DFT results

We ran PBEsol on a (1 1 1)-oriented Ir3 Ru1 surface in Pm-3m (slab thickness = 8.8 Å) and found that its surface energy σ is 2.75 J/m².

We ran LDA on the (11-20) surface of BeZnS2 in Cm (5.4 Å film) and found that its ionization potential is 6.44 eV.

We ran r²SCAN on a (1 0 0)-oriented Al2 Zr3 surface in P42/mnm (slab thickness = 3.8 Å) and found that its work function Φ is 3.87 eV.

When Pd2AuIn in P4/mmm is calculated with r²SCAN, the N(E) within ~0.4 eV of EF is 0.206 states/eV per atom.

When orthorhombic SiSe2 in Ibam is calculated with r2SCAN+D3(BJ), the calculated largest energy gap near the Fermi level is 2.062 eV and the calculated highest occupied to lowest unoccupied eigenvalue gap is 2.062 eV. In experiments on SiSe2 (phase not stated), the band gap is 2.4 eV.

We ran LDA on Au4 In4 Se1 Te7 in Cm (remark: doubtful: it includes the strain energy of another functional's geometry) and found that its ΔH_mix relative to AuInTe2 (I-42m) and AuInSe2 (I-42m) is 3.333 meV per atom.

When W2Ru4IrPt in Amm2 is calculated with r²SCAN, the avg. distance from Pt to its 12 NNs is 2.729 angstrom.

We ran rVV10 on a sheet of PtSe2 in R-3m (2 layers) and found that its electron affinity χ is 4.75 eV.

When Mg2AgGaS4 in I-42m is calculated with PBEsol (remark: doubtful), the direction-averaged hole mass mh (harmonic mean) is 2.033 mₑ.

We ran PBEsol on Y3PdZn2 in P4/mmm and found that its N(E) within ~0.2 eV of EF is 0.690 states/eV per atom, its G_Hill is 37.48 GPa, its VRH Young's modulus is 96.63 GPa, its elastic constant C11 is 120.0 GPa, its elastic constant C12 is 57.64 GPa and its elastic constant C13 is 56.11 GPa.

We ran WC on Br substituting for B (next to 2 C) in B13C2 in R-3m (1 in 26) and found that its N(E) within ~0.4 eV of EF is 0.187 states/eV per atom.

We ran HSE06 on Sc6Ru3Ir2 in Immm and found that its average volume per atom is 17.6 Å3/atom.

When K2 Pd3 Te4 in Fmmm is calculated with MACE-MPA-0 (machine-learned potential), the compression modulus is 19 GPa.

When a (1 1 0)-oriented Ag1 Au3 Sc2 surface in P4mm (slab thickness = 9.9 Å) is calculated with PBEsol, the calculated band gap Eg is 0.00 eV.

When a thin film exposing the (11-20) face of Bi1 Ni1 Sn1 (thickness t ≈ 8 Å (ordered-cell indices), In substitution at the outermost Sn sites) is calculated with HISS, the N(E) within ~0.2 eV of EF is 0.522 states/eV per atom.

When a thin film exposing the (100) face of Hf2 Si2 Ta1 (thickness t ≈ 14 Å (ordered-cell indices), Ti substitution at the outermost Hf sites) is calculated with HSE06, the N(E) within ~0.2 eV of EF is 0.381 states/eV per atom, the spin polarization near EF is 6.13 % and the maximum local spin moment is 0.567 Bohr magnetons.

When an O dopant on a N site (5-fold site) in Ca3 Mn1 N3 in Cmcm (1 out of 12) is calculated with r²SCAN, the energy of substitution is -3.01 eV.

When the (10-11) surface of PtAg2 in P-3m1 (9.2 Å film) is calculated with HSE06 (remark: doubtful), the N(E) within ~0.2 eV of EF is 0.287 states/eV per atom.

We ran TASK on PbZrO3 (lead zirconium oxide) in R-3c and found that its median of the energy distribution of optical transitions is 7.731 eV.

We ran r²SCAN on a neutral vacant Hf site in C4 Hf1 Ta3 in I4/mmm (simulation box of 32 atoms) and found that its average outward breathing displacement of the defect's nearest neighbours is 0.015 angstrom and its maximum atomic displacement in the host lattice is 0.112 angstrom.

We ran HSE06 on Ca2 Cd1 Sb2 in Pnma (remark: doubtful: it includes the strain energy of another functional's geometry) and found that its formation energy from the elements is -0.91 eV/atom.

When a neutral Ga vacancy (site 5 of 5) in InGa5AlSb7 in Cm (28-atom cell, from the pure elements) is calculated with PBEsol (remark: doubtful), the defect formation energy is 2.03 eV.

We ran PBEsol+DMFT on Mn substituting for Fe in HfZrFe4 in F-43m (1 in 16) and found that its maximum long-time d-shell magnetic moment in the paramagnetic phase is 1.230 Bohr magnetons and its highest instantaneous on-site magnetic moment of the d electrons is 2.357 Bohr magnetons.

We ran r²SCAN on a (1 0 0)-oriented As1 Sc1 Te1 surface in P4/nmm (slab thickness = 9.7 Å) and found that its surface energy σ is 0.88 J/m².